Calculated properties

With WC, we obtain for the (10-10) surface plane of trigonal Fe2Co2PtNi [P-3m1] (7.0 Å film) (remark: doubtful: the cells may differ in a second way, such as a distortion that only some of them made, so their differences needn't come from the stated change) a near-Fermi-level density of states (DOS, window half-width ≈ 0.2 eV) of 0.917 states/eV per atom, a spin polarisation near the Fermi level of -57.31 % and a maximum local spin moment of 2.736 μ_B.
With DFT (r2SCAN), we obtain for the (101) surface plane of tetragonal CaCu8As4 [I4/m] (3.6 Å film) a near-Fermi-level density of states (DOS, window half-width ≈ 0.2 eV) of 0.527 states/eV per atom.
With DFT-PBEsol, we obtain for the (110) surface plane of tetragonal MoPtPdNi [P4mm] (5.7 Å film) a near-Fermi-level density of states (DOS, window half-width ≈ 0.2 eV) of 1.033 states/eV per atom.
With hybrid DFT (HSE06), we obtain for tetragonal Co3Ni [I4/mmm] a near-Fermi-level density of states (DOS, window half-width ≈ 0.2 eV) of 0.379 states/eV per atom, a spin polarisation near the Fermi level of -48.80 % and a maximum local spin moment of 1.957 μ_B.
Calculations on the (10-10) surface plane of hexagonal Mg3PdAl3Ge2 [P-62m] (17.5 Å film) with WC yield a near-Fermi-level density of states (DOS, window half-width ≈ 0.2 eV) of 0.301 states/eV per atom.
With BEEF-vdW, we obtain for the (010) surface of LaYIrGa [Amm2] (4.2 Å film) a near-Fermi-level density of states (DOS, window half-width ≈ 0.2 eV) of 1.020 states/eV per atom.
Calculations on Sr2MgAu [P4/mmm] with r2SCAN+SOC yield a near-Fermi-level density of states (DOS, window half-width ≈ 0.2 eV) of 0.687 states/eV per atom.
Calculations on the (110) surface plane of tetragonal Rb3O4F [I4/mmm] (11.4 Å film) with OFR2 yield a near-Fermi-level density of states (DOS, window half-width ≈ 0.2 eV) of 1.480 states/eV per atom.